formula & space group & theory & remark & net magnetic moment μ [μB/atom] \\
\hline
ZrCo4Ge2 & P42/mnm & r2SCAN meta-GGA & - & 0.9 \\
KBa2Au2Bi & P-3m1 & r²SCAN+rVV10 & - & 0.0 \\
hexagonal Y$_3$CuGeSe$_7$ & P6$_3$, No. 173 & HSE06 hybrid DFT & - & 0.0 \\
cubic Na$_2$SiH$_6$ & Fm$\bar{3}$m, No. 225 & r2SCAN meta-GGA & - & 0.0 \\
hexagonal TbMgZn & P$\bar{6}$2m, No. 189 & DFT (PBE) & 4f moments left out & 0.0 \\
tetragonal Mn$_5$Co$_2$GaC & I4mm, No. 107 & r2SCAN meta-GGA & - & 0.7 \\
hexagonal LiMn$_6$Ga$_2$Ge$_4$ & P6/mmm, No. 191 & DFT (PBE) & - & 1.0 \\
Sr2SeIBr & P21/m & DFT (PBE) & - & 0.0 \\
YMn2O4 & #11 & r2SCAN meta-GGA & - & 0.0 \\
tetragonal Ir$_2$TiGa & I4/mmm, No. 139 & r2SCAN meta-GGA & - & 0.2 \\
orthorhombic Rb$_2$CuPtO$_4$ & Cmmm, No. 65 & r2SCAN meta-GGA & - & 0.0 \\
CsNaGeF6 & F-43m & r2SCAN meta-GGA & - & 0.0 \\
cubic Ce$_6$Ni$_6$P$_{17}$ & I$\bar{4}$3m, No. 217 & r2SCAN meta-GGA & the magnetic order is undecided & 0.1 \\
monoclinic NaLi$_2$ScBr$_6$ & C2, No. 5 & r²SCAN+rVV10 & - & 0.0 \\
trigonal Ta$_2$CTe$_2$ & P$\bar{3}$m1, No. 164 & DFT (PBE) & - & 0.0 \\
tetragonal Ni$_4$SiSe & I4/mmm, No. 139 & r²SCAN+rVV10 & the magnetic order is undecided & 0.0 \\
rhombohedral FeRhF$_6$ & R$\bar{3}$, No. 148 & r²SCAN+U & - & 0.6 \\
orthorhombic ScCoGa & Pnma, No. 62 & DFT (PBE) & - & 0.0 \\
triclinic CN$_2$S$_2$Cl$_2$ & P$\bar{1}$, No. 2 & r²SCAN+D4 & - & 0.0 \\
ZrVSi & Pnma & DFT (PBE) & - & 0.0 \\
orthorhombic CsMgAuSe$_2$ & Cmme, No. 67 & r2SCAN meta-GGA & - & 0.0 \\
monoclinic La$_2$TiVO$_6$ & P2$_1$/c, No. 14 & r2SCAN meta-GGA & - & 0.0 \\
tetragonal ThScSi & P4/nmm, No. 129 & r2SCAN meta-GGA & - & 0.0 \\
tetragonal V$_2$Sb & I4/mmm, No. 139 & r2SCAN meta-GGA & - & 0.0 \\
hexagonal UNpB$_4$ & P6/mmm, No. 191 & r2SCAN meta-GGA & the magnetic order is undecided & 0.2 \\
PdAuSn2 & P-3m1 & r2SCAN meta-GGA & - & 0.0 \\
LiMg2AlF8 & P312 & r2SCAN meta-GGA & - & 0.0 \\
rhombohedral V$_3$SiB$_4$ & R$\bar{3}$m, No. 166 & r2SCAN meta-GGA & - & 0.3 \\
VOF3 & Imm2 & HSE06+D3 & - & 0.0 \\
tetragonal KCr$_2$OF$_5$ & P4/mmm, No. 123 & r²SCAN+U & - & 0.0 \\
hexagonal Ba$_3$Zr$_2$Os$_2$O$_{12}$ & P6$_3$/mmc, No. 194 & r2SCAN meta-GGA & - & 0.0 \\
tetragonal NiPoF$_6$ & I4/m, No. 87 & r²SCAN+U & - & 0.0 \\